| Compound | Case | Theory | Remark | Calculated mean energy of the majority-spin Te p level in the gap (above the valence band edge) [eV] | Calculated bottom of the majority-spin Te p level in the gap (above the valence band edge) [eV] | Calculated top of the majority-spin Te p level in the gap (above the valence band edge) [eV] | Filling of the majority-spin Te p level in the gap [%] | Share on Te of the majority-spin Te p level in the gap [%] |
|---|---|---|---|---|---|---|---|---|
| β-Ga2O3 (C2/m) with Te on 4.17% of the Ga sites (1.6×10²¹ cm⁻³) | periodic array of neutral dopants, site beside 6 O, at the undoped r2SCAN lattice, site symmetry m, no spin-orbit coupling | LAK on r²SCAN geometries | not checked against measurements; another form is close in energy, and other methods may prefer it | 3.25 | 3.11 | 3.34 | 100 | 52 |